Calculated properties

rev-vdW-DF2//r2SCAN+rVV10 predicts that a neutral Bi atom on Sb's site in clean AlSb(110) (1.61 nm² cell) (remark: r2SCAN+rVV10 missed its lab check) has a segregation energy from the sixth atomic layer to the top atomic layer, negative if favourable of -0.31 eV, a ΔE_seg(L6→L2), negative for favourable segregation of -0.03 eV, a ΔE_seg from layer 6 to layer 3, negative when the atom prefers layer 3 of -0.03 eV and a ΔE_seg (L6 → L4), <0 favourable of -0.01 eV.
rev-vdW-DF2 predicts that the reaction Zr(CH3CH(CH2)CH3)Br3* → Zr(CH3C(CH2)CH3)Br3* + H* on Al-terminated D023-ZrAl3(110) (remark: this method missed its lab check; the barrier may be too low, as DFT didn't follow the whole path) has an E_TS − E_IS, with the adsorbed reactant as initial state of 0.53 eV.
r2SCAN+rVV10 predicts that an antiparallel bilayer of GaSe-type AlS on PtS2 in AbC CbbC stacking (stacking order: bottom → top, anions: uppercase, in-plane lattices: strained to match) (remark: not checked against measurements) has an energy relative to AbC AccA stacking of 70.95 meV per unit cell, a distance from the top atomic plane of the lower layer to the bottom atomic plane of the upper layer of 3.794 Å and a potential step (top vacuum minus bottom vacuum) of 60.5 mV.
ωB97M-V/C-PCM//B3LYP-D4 gives hydrolysis of the Nb–O bond in the Nb2O5 cluster model NbO(OH)2-ONbO(OH)2 by H2O in aqueous solution (extra explicit H2O: 3, medium: pure water, reaction: hydrolysis) (remark: this method missed its lab check; the metal has fewer neighbors than in many solids, so may react far more easily than its film; the metal may hold too few waters; ωB97M-V's barriers on metals are below measured ones; forms with a further bridge, which can be much lower, were left out) a ΔG‡(25 °C, largest rise from reactants or any earlier minimum) of 50.3 kJ/mol and a log10 of the per-bond transition state theory rate in s⁻¹ at 25 °C in pure H2O of 4.0.
LC-ωPBE + transition-state theory with a kT/h prefactor predicts that a germanium dangling bond with three oxygen neighbors close to the interface of nitrided GeO2 with Ge(001) (5.1 Å into the amorphous GeO2 from interface 1, total charge 0, reaction: Ge• + HF → Ge-F + H) (remark: one path at one site in one model; the released atom ends up bonded, not free; an end point may not be fully relaxed; more than one step, with one saddle converged; not checked against measurements) has a log10 of the forward rate constant (s⁻¹) from the ZPE-corrected barrier at 125 °C of -6.5 and a log10 of the forward rate constant (s⁻¹) from the ZPE-corrected barrier at 400 °C of 1.7.
HSE06-D3(BJ)//r2SCAN+rVV10 predicts that the reaction O-H* + ZrCl4 → O-ZrCl3* + HCl (first ligand exchange) on non-crystalline InGaZnO4 bearing 6.9 surface OH groups per nm² (slab area 1.16 nm² per cell) (remark: not checked against measurements; includes a rearrangement of the surface; one patch of a glass that a learned potential made; other bonds change too) has an E(pre-reaction complex) − E(surface) − E(gas-phase reactant) of -3.15 eV.
rev-vdW-DF2 predicts that CO adsorbed on the Ru(0001) surface precovered with 11.8 × 10^14 F atoms/cm² (cell cross-section 1.02 nm^2) (remark: this method missed its lab check on clean surfaces) has an adsorption energy E_ads (negative = bound) of -1.46 eV and an adsorption energy penalty vs. the clean surface (positive = weaker binding) of 0.57 eV.
HSE06 predicts that a C-on-O substitution paired with a F-on-O substitution in alpha-quartz SiO2 (total magnetic moment 1 μB for q = 0 and 0 μB for q = -1) (remark: such values missed their lab check) has an energy released on relaxing charge state 0 from the equilibrium geometry of charge state -1 to its own of 1.17 eV, a Huang-Rhys parameter for charge state 0, from the relaxed geometry of charge state -1 of 19, an effective mode energy in charge state 0, one-dimensional 0/-1 configuration coordinate of 52 meV, an energy released on relaxing charge state -1 from the equilibrium geometry of charge state 0 to its own of 1.20 eV, a Huang-Rhys parameter for charge state -1, from the relaxed geometry of charge state 0 of 18 and an effective mode energy in charge state -1, one-dimensional 0/-1 configuration coordinate of 55 meV.
r2SCAN+rVV10 gives a shorted FeCAP made of (001)-oriented Pca21 ZrO2 and Mo(110) electrodes (8 cation planes thick, bcc Mo strained to fit the film, abrupt single-domain model, polarization counted from cubic fluorite, with 1/2 O added for each outermost cation at its top interface, polarized toward the top interface, planes counted from the interface that the polarization points away from) (remark: not checked against measurements) an average atoms-in-molecules (AIM) charge per cation in cation layer 7 of 2.68 e and an average atoms-in-molecules (AIM) charge per cation in cation layer 8 of 2.46 e.
RPBE//rev-vdW-DF2 predicts that the reaction 13/3 ScSi(s) + ScCp2Cl(g) → 1/3 ScCl3(s) + 5 ScH2(s) + 13/3 SiC(s) + 17/3 C(s) (remark: this method missed its lab check, putting depositions too far uphill) has an electronic energy change of the reaction, ΔE of -1.41 eV, a reaction free energy ΔG(T = 200 °C, p_i = 1 bar for each gas) of -0.53 eV, a reaction free energy ΔG(T = 300 °C, p_i = 1 bar for each gas) of -0.17 eV and a reaction free energy ΔG(T = 400 °C, p_i = 1 bar for each gas) of 0.20 eV.
ωB97M-V/SMD//B3LYP-D4 predicts that TS3 of the aqueous Si(NH2)2(OH)-NHSiH3 + H3PO4 reaction (Si–N cleavage, cluster model of SiN_x) (1 further explicit water, etchant at 1 mol/L, associative path; at this point: H transfer) has a Si–N(leaving group) Wiberg bond index of 0.60, an intrinsic atomic orbital (IAO) charge on the Si center of 1.78 e and an IAO partial charge of the leaving nitrogen atom of -1.08 e.
optB88-vdW//rev-vdW-DF2 predicts that the reaction MoCp2* + H* → Mo(Cp)* + CpH* on Si-terminated hexagonal MoSi2(10-11) (remark: the same calculation in rev-vdW-DF2 missed its lab check; the surface itself rearranges; the path may rise further; only an estimate, as no saddle converged) has an energy barrier measured from the isolated adsorbed reactants of 1.41 eV.
HSE06 (relaxed in HSE06) predicts that H_i in a-In-Si-Zn-O (In:Si:Zn = 3:1:2) (model 1 (145 atoms/cell)) (remark: a learned potential made the glass; not checked against measurements; the RPA puts such levels lower in energy) has an energy below the CB edge at which the formation energies of the most stable +1 site and the most stable -1 site cross (hydride only for charge -1) of -0.96 eV and a depth of the thermodynamic transition level ε(+1/-1) below the CBM, using the most stable site for each charge of -0.71 eV.
RPBE on r2SCAN geometries predicts that dissolved Pt in Pd2Si (P-62m) (rich limits set by the pure elements or spontaneous vacancies, ignoring other compounds) (remark: the same calculation in r2SCAN missed its lab check) has a Q (V_Pd mechanism, equilibrium, Pd-rich, from the most stable site) of 2.51 eV and a Q (V_Pd mechanism, equilibrium, Si-rich, from the most stable site) of 1.33 eV.
PBE0-D3(BJ)/SMD//B3LYP-D4 predicts that the aqueous cleavage of the Si-O bond of SiF3-OSi(OH)3 (a cluster model of SiO2) by F⁻ (6 further explicit waters, etchant at 1 mol/L, associative path) (remark: this method missed its lab check) has a Gibbs free energy of association of the separated reactants into the reactant complex at 25 °C of -4.0 kJ/mol, a ΔG of TS1 for Si-F bond formation at 25 °C with respect to the separate reactants of 2.8 kJ/mol, a G(first intermediate, adduct) − G(separated reactants) at 25 °C of -46.2 kJ/mol, a relative free energy of TS2 at 25 °C (Si-O bond formation, separated reactants taken as zero) of -21.9 kJ/mol, a G(INT2, adduct) − G(separated reactants) at 25 °C of -40.2 kJ/mol and a Gibbs energy of the third reaction intermediate (adduct) minus the summed Gibbs energies of the individual reactants at 25 °C of -20.8 kJ/mol.
PBEsol on r2SCAN geometries predicts that an extra Mo atom in amorphous TiSi2O6 (charge +2, mean over cells) (remark: not checked against measurements; a learned potential made the glass; an electronic state is unsure) has an effective migration barrier over 10 Å, measured from the lowest site of 2.39 eV.